BiSbTe3, two-dimensional (2D) nanosheet, double layer, interlayer rotation 180°, Te over a subsurface Te site by PBE+D3(BJ) (remark: doubtful) => E_vac − E_CBM 4.21 eV
InGaSeTe, two-dimensional (2D) nanosheet, bilayer, 0° twist, Se at the hollow site by PBE+D3(BJ) (remark: doubtful) => IP 4.79 eV